{"formula": "La-Zn-In compound LaZn9In2", "sg": "R-3m", "xc": "r²SCAN", "electrons per atom (filled shells, In 5s)": 1.5, "band centre from the Fermi level (filled shells, In 5s) [eV]": -5.40, "electrons per atom (filled shells, In 5p)": 2.8, "band centre from the Fermi level (filled shells, In 5p) [eV]": -3.66}
{"formula": "Pd2IrTe6", "sg": "C2/m", "xc": "r2SCAN+rVV10", "electrons per atom (filled shells, Pd 4d)": 9.1, "band centre from the Fermi level (filled shells, Pd 4d) [eV]": -3.92, "electrons per atom (filled shells, Ir 5d)": 8.1, "band centre from the Fermi level (filled shells, Ir 5d) [eV]": -2.86, "electrons per atom (filled shells, Te 5s)": 1.9, "band centre from the Fermi level (filled shells, Te 5s) [eV]": -11.59}
{"formula": "MoFe2Rh5", "sg": "I4/mmm", "xc": "r²SCAN", "electrons per atom (filled shells, Mo 4d)": 5.0, "band centre from the Fermi level (filled shells, Mo 4d) [eV]": -3.34, "electrons per atom (filled shells, Fe 3d)": 6.4, "band centre from the Fermi level (filled shells, Fe 3d) [eV]": -3.69, "electrons per atom (filled shells, Rh 4d)": 8.3, "band centre from the Fermi level (filled shells, Rh 4d) [eV]": -3.16}
{"formula": "calcium gallium arsenide Ca3Ga2As4", "sg": "Pnnm", "xc": "r²SCAN", "electrons per atom (filled shells, Ga 4s)": 1.1, "band centre from the valence band top (filled shells, Ga 4s) [eV]": -7.21, "electrons per atom (filled shells, Ga 4p)": 1.9, "electrons per atom (filled shells, As 4s)": 1.6, "band centre from the valence band top (filled shells, As 4s) [eV]": -10.51, "electrons per atom (filled shells, As 4p)": 4.3}